Simulation summary

CsSc2CAs (space group P4mm) was studied in GGA-PBEsol, where its E_f equals -0.44 eV per atom.